Relaxed structures from a DFT study of NH2NH adsorbed on Mo(110) precovered with 1.7 C6H6 per nm²

They can include metastable forms and reference structures, such as a clean host or a free molecule. Learned potentials proposed many of the starting structures, and made any amorphous part.

A slab (C18H21Mo100N2), relaxed in rev-vdW-DF2 with the first 50 atoms held:
141
Lattice="13.6343 0 0 -4.5448 12.8545 0 0 0 22.5" pbc="T T F"
Mo 0 0 6
Mo 2.727 0 6
Mo 5.454 0 6
Mo 8.181 0 6
Mo 10.907 0 6
Mo -0.909 2.571 6
Mo 1.818 2.571 6
Mo 4.545 2.571 6
Mo 7.272 2.571 6
Mo 9.998 2.571 6
Mo -1.818 5.142 6
Mo 0.909 5.142 6
Mo 3.636 5.142 6
Mo 6.363 5.142 6
Mo 9.089 5.142 6
Mo -2.727 7.713 6
Mo 0 7.713 6
Mo 2.727 7.713 6
Mo 5.454 7.713 6
Mo 8.181 7.713 6
Mo -3.636 10.284 6
Mo -0.909 10.284 6
Mo 1.818 10.284 6
Mo 4.545 10.284 6
Mo 7.272 10.284 6
Mo 0.909 1.286 8.226
Mo 3.636 1.286 8.226
Mo 6.363 1.286 8.226
Mo 9.089 1.286 8.226
Mo 11.816 1.286 8.226
Mo 0 3.856 8.226
Mo 2.727 3.856 8.226
Mo 5.454 3.856 8.226
Mo 8.181 3.856 8.226
Mo 10.907 3.856 8.226
Mo -0.909 6.427 8.226
Mo 1.818 6.427 8.226
Mo 4.545 6.427 8.226
Mo 7.272 6.427 8.226
Mo 9.999 6.427 8.226
Mo -1.818 8.998 8.226
Mo 0.909 8.998 8.226
Mo 3.636 8.998 8.226
Mo 6.363 8.998 8.226
Mo 9.089 8.998 8.226
Mo -2.727 11.569 8.226
Mo 0 11.569 8.226
Mo 2.727 11.569 8.226
Mo 5.454 11.569 8.226
Mo 8.181 11.569 8.226
Mo -0.9 2.569 10.43
Mo 4.534 2.578 10.439
Mo 7.251 2.581 10.447
Mo 0.916 5.138 10.44
Mo 6.366 5.135 10.439
Mo 9.078 5.16 10.44
Mo 0.002 7.69 10.45
Mo 2.72 7.716 10.444
Mo 8.195 7.717 10.439
Mo 4.541 10.277 10.44
Mo -1.804 12.842 10.439
Mo 3.658 12.853 10.45
Mo 6.372 12.851 10.436
Mo -0.001 0.011 10.464
Mo 5.475 0.005 10.47
Mo 1.806 2.566 10.472
Mo 9.998 2.577 10.477
Mo -1.81 5.12 10.463
Mo 3.637 5.143 10.481
Mo -2.714 7.703 10.451
Mo 5.475 7.702 10.468
Mo -0.905 10.277 10.453
Mo 1.809 10.294 10.479
Mo 7.255 10.285 10.463
Mo 9.984 10.29 10.464
Mo 10.89 3.831 12.546
Mo 0.954 1.214 12.561
Mo 3.655 1.271 12.58
Mo 6.378 1.306 12.563
Mo 9.04 1.269 12.571
Mo 2.736 3.835 12.646
Mo -0.941 6.43 12.645
Mo 10.012 6.421 12.585
Mo 4.548 6.485 12.581
Mo -1.82 9.012 12.574
Mo 0.926 9.011 12.609
Mo 3.677 8.986 12.552
Mo 6.397 9.01 12.586
Mo 9.103 8.989 12.571
Mo -2.666 11.543 12.605
Mo 11.828 1.247 12.663
Mo -0.012 3.828 12.687
Mo 8.227 3.843 12.729
Mo 5.491 3.867 12.698
Mo 1.812 6.447 12.728
Mo 7.282 6.425 12.685
Mo 2.709 11.498 12.665
Mo 8.213 11.549 12.745
Mo -0.009 11.641 12.673
Mo 5.439 11.569 12.693
N 1.297 11.223 14.338
C 10.142 0.405 14.597
C 5.787 5.7 14.629
N 1.122 9.829 14.747
H 9.242 1.013 14.846
C 11.426 1.069 14.846
C 1.489 3.813 14.756
C 2.284 5.038 14.772
C -0.591 5.155 14.775
C 8.25 5.505 14.793
C 0.196 6.378 14.79
C 6.652 11.038 14.845
C 12.601 0.248 14.885
C 6.827 3.461 14.891
C 0.057 3.875 14.905
C 8.15 4.051 14.913
C 5.639 4.261 14.876
C 1.631 6.317 14.933
H 4.915 6.336 14.896
C 7.078 6.335 14.872
C 7.968 11.654 14.932
C 5.458 11.835 14.88
H 1.972 2.893 15.101
H -1.631 5.217 15.111
H 9.204 5.955 15.106
H -0.3 7.287 15.145
H -0.095 0.691 15.239
H 6.737 2.425 15.236
H 3.288 4.973 15.183
H 6.576 9.993 15.172
H 1.249 11.842 15.158
H 11.425 2.044 15.337
H 7.134 7.319 15.341
H 1.945 9.496 15.271
H 0.277 9.742 15.33
H 4.551 11.447 15.348
H -0.46 3.06 15.408
H 8.956 3.509 15.414
H 4.76 3.867 15.389
H 8.781 11.096 15.403
H 2.156 7.106 15.476

A slab (C18H21Mo100N2), relaxed in rev-vdW-DF2 with the first 50 atoms held:
141
Lattice="13.6343 0 0 -4.5448 12.8545 0 0 0 22.5" pbc="T T F"
Mo 0 0 6
Mo 2.727 0 6
Mo 5.454 0 6
Mo 8.181 0 6
Mo 10.907 0 6
Mo -0.909 2.571 6
Mo 1.818 2.571 6
Mo 4.545 2.571 6
Mo 7.272 2.571 6
Mo 9.998 2.571 6
Mo -1.818 5.142 6
Mo 0.909 5.142 6
Mo 3.636 5.142 6
Mo 6.363 5.142 6
Mo 9.089 5.142 6
Mo -2.727 7.713 6
Mo 0 7.713 6
Mo 2.727 7.713 6
Mo 5.454 7.713 6
Mo 8.181 7.713 6
Mo -3.636 10.284 6
Mo -0.909 10.284 6
Mo 1.818 10.284 6
Mo 4.545 10.284 6
Mo 7.272 10.284 6
Mo 0.909 1.286 8.226
Mo 3.636 1.286 8.226
Mo 6.363 1.286 8.226
Mo 9.089 1.286 8.226
Mo 11.816 1.286 8.226
Mo 0 3.856 8.226
Mo 2.727 3.856 8.226
Mo 5.454 3.856 8.226
Mo 8.181 3.856 8.226
Mo 10.907 3.856 8.226
Mo -0.909 6.427 8.226
Mo 1.818 6.427 8.226
Mo 4.545 6.427 8.226
Mo 7.272 6.427 8.226
Mo 9.999 6.427 8.226
Mo -1.818 8.998 8.226
Mo 0.909 8.998 8.226
Mo 3.636 8.998 8.226
Mo 6.363 8.998 8.226
Mo 9.089 8.998 8.226
Mo -2.727 11.569 8.226
Mo 0 11.569 8.226
Mo 2.727 11.569 8.226
Mo 5.454 11.569 8.226
Mo 8.181 11.569 8.226
Mo 0.018 0.001 10.446
Mo 8.173 0.008 10.438
Mo 7.282 2.564 10.436
Mo 0.918 5.134 10.447
Mo 9.106 5.148 10.434
Mo 3.627 5.157 10.447
Mo 0.001 7.682 10.446
Mo 2.729 7.72 10.445
Mo 5.46 7.691 10.44
Mo 7.279 10.283 10.437
Mo 10.903 0.005 10.477
Mo 1.802 2.57 10.456
Mo 4.542 2.574 10.473
Mo 9.996 2.584 10.461
Mo 12.724 2.553 10.451
Mo -1.803 5.125 10.47
Mo 6.379 5.135 10.464
Mo 8.162 7.715 10.461
Mo 10.889 7.727 10.458
Mo -3.64 10.298 10.456
Mo -0.897 10.273 10.459
Mo 1.817 10.284 10.476
Mo 4.551 10.286 10.459
Mo -1.809 12.844 10.459
Mo 0.928 12.845 10.455
Mo 0.933 1.266 12.585
Mo 3.66 1.253 12.566
Mo 11.841 1.277 12.562
Mo 10.914 3.828 12.598
Mo 5.435 3.897 12.578
Mo -0.967 6.442 12.606
Mo 4.563 6.426 12.573
Mo 7.311 6.429 12.589
Mo 10.018 6.42 12.563
Mo -1.792 8.994 12.576
Mo 0.934 8.965 12.624
Mo 3.665 8.964 12.56
Mo -2.688 11.535 12.598
Mo 5.388 11.573 12.592
Mo 6.426 1.32 12.684
Mo 9.122 1.254 12.741
Mo 2.77 3.826 12.744
Mo 0.01 3.857 12.685
Mo 8.193 3.868 12.669
Mo 1.815 6.412 12.689
Mo 6.377 9.001 12.682
Mo 2.711 11.481 12.661
Mo -0.008 11.634 12.655
Mo 8.202 11.551 12.677
Mo 9.118 8.982 12.75
N 1.272 11.198 14.326
C 6.649 3.161 14.603
C 0.179 5.553 14.608
C 6.542 10.744 14.604
N 1.093 9.811 14.744
C 9.116 3.015 14.796
C 1.196 3.308 14.843
H 5.755 3.78 14.845
H 5.646 11.363 14.844
C 7.716 0.956 14.939
C 9.025 1.562 14.933
C 6.511 1.729 14.879
C 7.926 3.823 14.854
C 2.523 3.902 14.934
C 0.018 4.126 14.874
C 2.634 5.346 14.893
H -0.709 6.179 14.862
C 1.475 6.188 14.868
C 7.566 8.508 14.862
C 8.889 9.107 14.94
C 6.383 9.318 14.873
C 8.997 10.554 14.887
C 7.831 11.387 14.861
H 10.059 3.479 15.123
H 1.211 11.82 15.145
H 1.104 2.261 15.163
H 3.58 5.782 15.235
H 7.475 7.466 15.194
H -3.694 10.994 15.228
H -0.899 3.749 15.329
H 7.955 4.813 15.313
H 5.463 8.941 15.323
H 1.91 9.486 15.284
H 0.235 9.717 15.309
H 7.866 12.376 15.323
H 3.119 12.779 15.294
H 9.844 1.031 15.425
H 5.602 1.362 15.363
H 3.32 3.326 15.409
H 1.509 7.155 15.373
H 9.696 8.538 15.408

A slab (C18H21Mo100N2), relaxed in rev-vdW-DF2 with the first 50 atoms held:
141
Lattice="13.6343 0 0 -4.5448 12.8545 0 0 0 22.5" pbc="T T F"
Mo 0 0 6
Mo 2.727 0 6
Mo 5.454 0 6
Mo 8.181 0 6
Mo 10.907 0 6
Mo -0.909 2.571 6
Mo 1.818 2.571 6
Mo 4.545 2.571 6
Mo 7.272 2.571 6
Mo 9.998 2.571 6
Mo -1.818 5.142 6
Mo 0.909 5.142 6
Mo 3.636 5.142 6
Mo 6.363 5.142 6
Mo 9.089 5.142 6
Mo -2.727 7.713 6
Mo 0 7.713 6
Mo 2.727 7.713 6
Mo 5.454 7.713 6
Mo 8.181 7.713 6
Mo -3.636 10.284 6
Mo -0.909 10.284 6
Mo 1.818 10.284 6
Mo 4.545 10.284 6
Mo 7.272 10.284 6
Mo 0.909 1.286 8.226
Mo 3.636 1.286 8.226
Mo 6.363 1.286 8.226
Mo 9.089 1.286 8.226
Mo 11.816 1.286 8.226
Mo 0 3.856 8.226
Mo 2.727 3.856 8.226
Mo 5.454 3.856 8.226
Mo 8.181 3.856 8.226
Mo 10.907 3.856 8.226
Mo -0.909 6.427 8.226
Mo 1.818 6.427 8.226
Mo 4.545 6.427 8.226
Mo 7.272 6.427 8.226
Mo 9.999 6.427 8.226
Mo -1.818 8.998 8.226
Mo 0.909 8.998 8.226
Mo 3.636 8.998 8.226
Mo 6.363 8.998 8.226
Mo 9.089 8.998 8.226
Mo -2.727 11.569 8.226
Mo 0 11.569 8.226
Mo 2.727 11.569 8.226
Mo 5.454 11.569 8.226
Mo 8.181 11.569 8.226
Mo 0.019 0.006 10.447
Mo 4.545 2.558 10.44
Mo 10.002 2.557 10.436
Mo -1.813 5.133 10.44
Mo 0.896 5.151 10.444
Mo -0.003 7.691 10.409
Mo 2.722 7.71 10.449
Mo 5.455 7.704 10.439
Mo 7.28 10.282 10.445
Mo -1.81 12.827 10.445
Mo 8.173 0.021 10.453
Mo 1.807 2.573 10.469
Mo 7.266 2.593 10.461
Mo 12.71 2.571 10.459
Mo 3.652 5.132 10.453
Mo 6.381 5.147 10.45
Mo 9.106 5.131 10.466
Mo -2.73 7.717 10.475
Mo 8.161 7.715 10.453
Mo -3.639 10.296 10.454
Mo -0.892 10.269 10.476
Mo 1.819 10.29 10.47
Mo 4.558 10.295 10.467
Mo 6.38 12.847 10.471
Mo 0.916 12.851 10.488
Mo 0.923 1.264 12.56
Mo 9.097 1.272 12.576
Mo 11.84 1.275 12.585
Mo 8.216 3.839 12.581
Mo 2.731 3.916 12.581
Mo 1.851 6.432 12.57
Mo 7.284 6.41 12.572
Mo 9.971 6.439 12.583
Mo 4.56 6.465 12.576
Mo 0.935 8.946 12.613
Mo -1.785 8.993 12.558
Mo 3.675 8.971 12.562
Mo -2.698 11.54 12.594
Mo 5.389 11.602 12.617
Mo 3.646 1.25 12.655
Mo 6.408 1.331 12.727
Mo 0.032 3.835 12.745
Mo 10.922 3.847 12.69
Mo 5.444 3.868 12.697
Mo -0.897 6.392 12.683
Mo 6.397 9.016 12.696
Mo 9.128 8.969 12.746
Mo 2.735 11.481 12.687
Mo 0.008 11.607 12.676
Mo 8.187 11.562 12.677
N 1.344 11.116 14.329
C 3.914 3.376 14.619
C 11.098 5.589 14.612
C 6.612 10.793 14.619
N 1.193 9.724 14.734
C 3.601 1.964 14.847
C 6.327 2.894 14.848
C 12.129 3.35 14.849
C 9.073 10.612 14.836
C 4.669 1.035 14.946
C 6.061 1.465 14.932
C 5.26 3.856 14.893
C -0.179 3.952 14.936
H 3.107 4.1 14.867
C 10.943 4.161 14.876
C -0.083 5.401 14.902
C -1.247 6.23 14.875
H 10.203 6.205 14.855
C 7.646 8.564 14.902
C 8.969 9.16 14.935
C 6.462 9.366 14.888
H 5.719 11.414 14.866
C 7.899 11.438 14.863
H 12.04 2.309 15.184
H 7.323 3.231 15.162
H 0.861 5.845 15.237
H 7.561 7.523 15.234
H 2.041 9.379 15.208
H -3.612 11.058 15.162
H 1.386 11.709 15.168
H 2.629 1.695 15.267
H 10.035 3.782 15.348
H 5.426 4.838 15.338
H -1.218 7.223 15.329
H 5.54 8.985 15.33
H 7.939 12.427 15.323
H 4.425 0.055 15.359
H 6.812 0.843 15.43
H 0.615 3.39 15.435
H 9.778 8.613 15.425
H 0.375 9.618 15.352

A slab (C18H21Mo100N2), relaxed in rev-vdW-DF2 with the first 50 atoms held:
141
Lattice="13.6343 0 0 -4.5448 12.8545 0 0 0 22.5" pbc="T T F"
Mo 0 0 6
Mo 2.727 0 6
Mo 5.454 0 6
Mo 8.181 0 6
Mo 10.907 0 6
Mo -0.909 2.571 6
Mo 1.818 2.571 6
Mo 4.545 2.571 6
Mo 7.272 2.571 6
Mo 9.998 2.571 6
Mo -1.818 5.142 6
Mo 0.909 5.142 6
Mo 3.636 5.142 6
Mo 6.363 5.142 6
Mo 9.089 5.142 6
Mo -2.727 7.713 6
Mo 0 7.713 6
Mo 2.727 7.713 6
Mo 5.454 7.713 6
Mo 8.181 7.713 6
Mo -3.636 10.284 6
Mo -0.909 10.284 6
Mo 1.818 10.284 6
Mo 4.545 10.284 6
Mo 7.272 10.284 6
Mo 0.909 1.286 8.226
Mo 3.636 1.286 8.226
Mo 6.363 1.286 8.226
Mo 9.089 1.286 8.226
Mo 11.816 1.286 8.226
Mo 0 3.856 8.226
Mo 2.727 3.856 8.226
Mo 5.454 3.856 8.226
Mo 8.181 3.856 8.226
Mo 10.907 3.856 8.226
Mo -0.909 6.427 8.226
Mo 1.818 6.427 8.226
Mo 4.545 6.427 8.226
Mo 7.272 6.427 8.226
Mo 9.999 6.427 8.226
Mo -1.818 8.998 8.226
Mo 0.909 8.998 8.226
Mo 3.636 8.998 8.226
Mo 6.363 8.998 8.226
Mo 9.089 8.998 8.226
Mo -2.727 11.569 8.226
Mo 0 11.569 8.226
Mo 2.727 11.569 8.226
Mo 5.454 11.569 8.226
Mo 8.181 11.569 8.226
Mo 0.012 0.001 10.441
Mo 10.002 2.55 10.447
Mo 1.788 2.568 10.44
Mo 7.276 2.575 10.443
Mo -1.809 5.14 10.436
Mo 0.015 7.716 10.437
Mo 5.454 7.718 10.422
Mo -0.908 10.266 10.448
Mo 7.276 10.279 10.441
Mo 0.917 12.853 10.445
Mo 8.173 0.018 10.453
Mo 4.542 2.565 10.476
Mo 12.706 2.571 10.468
Mo 0.908 5.143 10.454
Mo 3.646 5.128 10.47
Mo 9.104 5.13 10.452
Mo 6.36 5.15 10.469
Mo -2.729 7.72 10.475
Mo 2.747 7.708 10.464
Mo 8.164 7.722 10.452
Mo -3.64 10.298 10.459
Mo 1.804 10.284 10.457
Mo 4.541 10.29 10.476
Mo -1.802 12.841 10.47
Mo 6.382 12.848 10.471
Mo 0.92 1.25 12.571
Mo 3.59 1.303 12.588
Mo 9.104 1.285 12.575
Mo 11.855 1.286 12.593
Mo 5.534 3.875 12.644
Mo 8.17 3.856 12.574
Mo 1.814 6.447 12.562
Mo 7.312 6.429 12.564
Mo 9.965 6.42 12.584
Mo 3.658 8.946 12.571
Mo -1.795 8.996 12.565
Mo 0.927 8.989 12.588
Mo -2.711 11.546 12.585
Mo 5.438 11.601 12.581
Mo 6.357 1.275 12.69
Mo 0.046 3.843 12.734
Mo 2.724 3.864 12.655
Mo 10.913 3.856 12.687
Mo -0.886 6.413 12.676
Mo 4.509 6.393 12.667
Mo 6.386 8.982 12.686
Mo 9.126 8.983 12.75
Mo 2.765 11.542 12.747
Mo 8.18 11.55 12.696
Mo 0.017 11.569 12.688
N 4.733 4.957 14.337
C 4.739 0.436 14.613
C 11.045 5.551 14.61
C 6.619 10.831 14.622
C 12.105 3.328 14.835
N 3.461 4.371 14.763
C 9.071 10.589 14.846
C 7.195 0.254 14.879
H 3.837 1.044 14.859
C 6.026 1.083 14.875
C -0.208 3.944 14.925
C 10.912 4.124 14.88
C -0.132 5.395 14.894
C -1.305 6.213 14.858
H 10.142 6.153 14.861
C 7.601 8.574 14.907
C 8.939 9.139 14.941
C 6.436 9.401 14.875
C 1.231 11.054 14.853
C 7.917 11.443 14.885
H 5.745 11.475 14.867
C 2.554 11.659 14.932
C 0.045 11.861 14.875
H 8.139 0.699 15.217
H 12.031 2.282 15.161
H 5.332 5.139 15.154
H 7.492 7.538 15.247
H 1.149 10.01 15.181
H -3.606 11.015 15.175
H 9.999 3.727 15.325
H 2.901 5.064 15.278
H 0.793 5.862 15.251
H -1.284 7.198 15.33
H 5.505 9.04 15.316
H -0.867 11.477 15.336
H 6.065 2.066 15.35
H 0.588 3.385 15.423
H 3.628 3.554 15.369
H 9.729 8.576 15.443
H 3.353 11.097 15.42
H 7.981 12.428 15.351
